CH adsorbed on Si-terminated tetragonal MoSi₂(112), 1.24 nm² cell by RPBE//rev-vdW-DF2 (remark: not checked against measurements; the surface itself rearranges; at best metastable in rev-vdW-DF2) -> ΔEf per adsorbate at 11.3 nm^-2 vs. CH₄(g) and H₂(g), mean 1.88 eV
SiF* on Mo(110), 1.12 nm² cell by optB88-vdW//rev-vdW-DF2 -> ΔEf per adsorbate at θ = 13.4 nm⁻² (ref. HF(g), SiH₄(g), H₂(g)) -1.98 eV
an adlayer of acac on Si-terminated MnP-type RhSi(011) (axes b < a < c), 1.58 nm² cell, acac: acetylacetonate by optB88-vdW//rev-vdW-DF2 (remark: not checked against measurements; the surface itself rearranges) -> ΔEf per adsorbate at θ = 5.1 nm⁻² (ref. CH₄(g), H₂O(g), H₂(g)) 4.27 eV
an adlayer of EtCp on Ir(211), 1.82 nm² cell by rev-vdW-DF2 (remark: not checked against measurements; a forced packing, past saturation) -> ΔEf per adsorbate at 3.8 nm^-2 vs. CH₄(g) and H₂(g), mean 5.64 eV, ΔEf per adsorbate at 4.4 nm^-2 vs. CH₄(g) and H₂(g), mean 5.96 eV
adlayer of NiCp on Ni/Si-terminated NiSi(111), 1.54 nm² cell by RPBE//rev-vdW-DF2 (remark: not checked against measurements; a forced packing, past saturation) -> mean formation energy per adsorbate at 5.2 per nm², against Ni(s), CH₄(g) and H₂(g) 7.11 eV
O adatom overlayer on Co/Si-terminated CoSi₂(110), 1.21 nm² cell by rev-vdW-DF2 (remark: not checked against measurements; the surface itself rearranges; at best metastable in rev-vdW-DF2; may be far too high, as forms that rebuild the surface were set aside) -> average formation energy per adsorbate at a coverage of 17.3 nm⁻², relative to gas-phase O₂ -3.39 eV
an adlayer of atomic O on Rh(111), 1.01 nm² cell by optB88-vdW//rev-vdW-DF2 -> average formation energy per adsorbate at a coverage of 13.9 nm⁻², relative to gas-phase O₂ -1.52 eV, average formation energy per adsorbate at a coverage of 15.9 nm⁻², relative to gas-phase O₂ -1.39 eV
NH adlayer on the Al-terminated θ-CuAl₂(001) surface, 1.46 nm² cell by r²SCAN+rVV10//rev-vdW-DF2 (remark: not checked against measurements; the surface itself rearranges; lies above a mixture of thinner and denser layers in rev-vdW-DF2) -> ΔEf per adsorbate at 6.8 nm^-2 vs. NH₃(g) and H₂(g), mean -1.41 eV
atomic cobalt adsorbed as a layer on Al/Co-terminated CoAl(110), 0.91 nm² cell by optB88-vdW//rev-vdW-DF2 (remark: not checked against measurements; the program warned about an electronic state) -> adsorbate formation energy averaged over the layer, 1.1 nm⁻², taking Co(s) as the zero of energy for Co 0.91 eV
adlayer of PtCp on Si-terminated PtSi(011) (axes b < a < c), 1.58 nm² cell by r²SCAN+rVV10//rev-vdW-DF2 (remark: not checked against measurements; lies above a mixture of thinner and denser layers in rev-vdW-DF2) -> mean formation energy per adsorbate at 1.3 per nm², against Pt(s), CH₄(g) and H₂(g) 5.65 eV
an adlayer of atomic W on Si-terminated tetragonal WSi2(112), 1.24 nm² cell by r²SCAN+rVV10//rev-vdW-DF2 (remark: not checked against measurements; the surface itself rearranges; lies above a mixture of thinner and denser layers in rev-vdW-DF2; may be far too high, as forms that rebuild the surface were set aside) -> adsorbate formation energy averaged over the layer, 9.6 nm⁻², taking W(s) as the zero of energy for W 1.02 eV
adsorbed layer of C atoms on Ru(101̄5), 1.35 nm² cell by optB88-vdW//rev-vdW-DF2 -> ΔEf per adsorbate at 0.7 nm^-2 vs. CH₄(g) and H₂(g), mean 1.15 eV, ΔEf per adsorbate at 3.0 nm^-2 vs. CH₄(g) and H₂(g), mean 1.21 eV
adsorbed layer of Al atoms on W(110), 1.14 nm² cell by rev-vdW-DF2 (remark: not checked against measurements) -> adsorbate formation energy averaged over the layer, 0.9 nm⁻², taking Al(s) as the zero of energy for Al -0.61 eV, adsorbate formation energy averaged over the layer, 8.8 nm⁻², taking Al(s) as the zero of energy for Al -0.96 eV, adsorbate formation energy averaged over the layer, 10.5 nm⁻², taking Al(s) as the zero of energy for Al -0.97 eV, adsorbate formation energy averaged over the layer, 12.3 nm⁻², taking Al(s) as the zero of energy for Al -0.92 eV, adsorbate formation energy averaged over the layer, 14.1 nm⁻², taking Al(s) as the zero of energy for Al -0.88 eV
adlayer of SiF on the Si termination of C54-structured TiSi₂(111), 1.36 nm² cell by rev-vdW-DF2 (remark: not checked against measurements; lies above a mixture of thinner and denser layers in rev-vdW-DF2) -> ΔEf per adsorbate at θ = 7.3 nm⁻² (ref. HF(g), SiH₄(g), H₂(g)) -1.48 eV
an adlayer of C2H5 on Al/Sc-terminated Al3Sc(111), 1.16 nm² cell by RPBE//rev-vdW-DF2 (remark: not checked against measurements) -> ΔEf per adsorbate at 0.9 nm^-2 vs. CH₄(g) and H₂(g), mean 1.70 eV, ΔEf per adsorbate at 1.7 nm^-2 vs. CH₄(g) and H₂(g), mean 1.70 eV, ΔEf per adsorbate at 3.4 nm^-2 vs. CH₄(g) and H₂(g), mean 1.73 eV, ΔEf per adsorbate at 5.2 nm^-2 vs. CH₄(g) and H₂(g), mean 1.93 eV, ΔEf per adsorbate at 6.0 nm^-2 vs. CH₄(g) and H₂(g), mean 2.07 eV, ΔEf per adsorbate at 6.9 nm^-2 vs. CH₄(g) and H₂(g), mean 2.20 eV
an adlayer of NH2 on Si-terminated TaSi2(10-12), 1.53 nm² cell by r²SCAN+rVV10//rev-vdW-DF2 (remark: not checked against measurements; the surface itself rearranges; lies above a mixture of thinner and denser layers in rev-vdW-DF2; may be far too high, as forms that rebuild the surface were set aside) -> ΔEf per adsorbate at 14.4 nm^-2 vs. NH₃(g) and H₂(g), mean -0.39 eV
titanium adatom layer on the aluminum-terminated Al₃Ti(110) surface, 1.4 nm² cell by rev-vdW-DF2 (remark: not checked against measurements; lies above a mixture of thinner and denser layers in rev-vdW-DF2) -> adsorbate formation energy averaged over the layer, 5.7 nm⁻², taking Ti(s) as the zero of energy for Ti 0.50 eV, adsorbate formation energy averaged over the layer, 8.6 nm⁻², taking Ti(s) as the zero of energy for Ti 0.35 eV
oxygen adatom layer on the silicon-terminated Mo₃Si(110) surface, 1.35 nm² cell by optB88-vdW//rev-vdW-DF2 (remark: not checked against measurements) -> average formation energy per adsorbate at a coverage of 0.7 nm⁻², relative to gas-phase O₂ -3.15 eV
H adatom overlayer on Al/Ni-terminated NiAl(110), 0.94 nm² cell by rev-vdW-DF2 (remark: not checked against measurements) -> average formation energy per adsorbate at a coverage of 14.9 nm⁻², relative to gas-phase H₂ -0.14 eV, average formation energy per adsorbate at a coverage of 17.0 nm⁻², relative to gas-phase H₂ -0.12 eV
adlayer of RuCp on Ru/Si-terminated CsCl-type RuSi(110), 1.7 nm² cell by optB88-vdW//rev-vdW-DF2 (remark: not checked against measurements) -> mean formation energy per adsorbate at 4.1 per nm², against Ru(s), CH₄(g) and H₂(g) 5.57 eV
adlayer of NbCp on Si-terminated NbSi2(10-12), 2.05 nm² cell by RPBE//rev-vdW-DF2 (remark: not checked against measurements) -> mean formation energy per adsorbate at 0.5 per nm², against Nb(s), CH₄(g) and H₂(g) 4.36 eV, mean formation energy per adsorbate at 1.0 per nm², against Nb(s), CH₄(g) and H₂(g) 4.38 eV, mean formation energy per adsorbate at 1.5 per nm², against Nb(s), CH₄(g) and H₂(g) 4.63 eV, mean formation energy per adsorbate at 3.9 per nm², against Nb(s), CH₄(g) and H₂(g) 5.74 eV
adlayer of CH₃CH(CH₂)CH₃ on Al-terminated γ-TiAl(110), 1.37 nm² cell by r²SCAN+rVV10//rev-vdW-DF2 (remark: not checked against measurements; the surface itself rearranges; the slab's lower magnetic state isn't used) -> ΔEf per adsorbate at 1.5 nm^-2 vs. CH₄(g) and H₂(g), mean 2.59 eV, ΔEf per adsorbate at 2.2 nm^-2 vs. CH₄(g) and H₂(g), mean 2.59 eV, ΔEf per adsorbate at 2.9 nm^-2 vs. CH₄(g) and H₂(g), mean 2.60 eV, ΔEf per adsorbate at 3.7 nm^-2 vs. CH₄(g) and H₂(g), mean 2.58 eV, ΔEf per adsorbate at 4.4 nm^-2 vs. CH₄(g) and H₂(g), mean 2.62 eV, ΔEf per adsorbate at 5.1 nm^-2 vs. CH₄(g) and H₂(g), mean 2.78 eV
layer of adsorbed C5H7O2 on a Ni(111) slab, 1.32 nm² cell, acac: acetylacetonate by RPBE//rev-vdW-DF2 (remark: not checked against measurements) -> ΔEf per adsorbate at θ = 0.8 nm⁻² (ref. CH₄(g), H₂O(g), H₂(g)) 6.89 eV, ΔEf per adsorbate at θ = 1.5 nm⁻² (ref. CH₄(g), H₂O(g), H₂(g)) 6.97 eV, ΔEf per adsorbate at θ = 2.3 nm⁻² (ref. CH₄(g), H₂O(g), H₂(g)) 7.08 eV, ΔEf per adsorbate at θ = 3.0 nm⁻² (ref. CH₄(g), H₂O(g), H₂(g)) 7.23 eV, ΔEf per adsorbate at θ = 3.8 nm⁻² (ref. CH₄(g), H₂O(g), H₂(g)) 7.50 eV, ΔEf per adsorbate at θ = 4.5 nm⁻² (ref. CH₄(g), H₂O(g), H₂(g)) 7.83 eV
EtCp/CoSi(100) (Co/Si-terminated), 1.56 nm² cell by optB88-vdW//rev-vdW-DF2 (remark: not checked against measurements; at best metastable in rev-vdW-DF2) -> ΔEf per adsorbate at 5.1 nm^-2 vs. CH₄(g) and H₂(g), mean 6.81 eV
CN* on Si-terminated IrSi(011) (axis setting b < a < c), 1.57 nm² cell by rev-vdW-DF2 (remark: not checked against measurements; the surface itself rearranges; lies above a mixture of thinner and denser layers in rev-vdW-DF2) -> ΔEf per adsorbate at θ = 8.9 nm⁻² (ref. CH₄(g), NH₃(g), H₂(g)) 2.65 eV
F adlayer on δ-Ni₂Si (100) with Ni termination, indexed with b < a < c, 1.05 nm² cell by optB88-vdW//rev-vdW-DF2 (remark: not checked against measurements; the surface itself rearranges) -> average formation energy per adsorbate at a coverage of 5.7 nm⁻², relative to gas-phase F₂ -3.55 eV, average formation energy per adsorbate at a coverage of 7.6 nm⁻², relative to gas-phase F₂ -3.55 eV, average formation energy per adsorbate at a coverage of 9.6 nm⁻², relative to gas-phase F₂ -3.44 eV, average formation energy per adsorbate at a coverage of 11.5 nm⁻², relative to gas-phase F₂ -3.39 eV